Calculated properties

Crystal & Space group & Theory & Remark & Mixing energy relative to Ag6TaNbS8 and Au6TaNbS8 in the P-4m2 structure [meV/atom] \\
\hline
Ag4Au2NbS8Ta & P-4m2 & HSE & doubtful: it includes the strain energy of another functional's geometry & -2.982 \\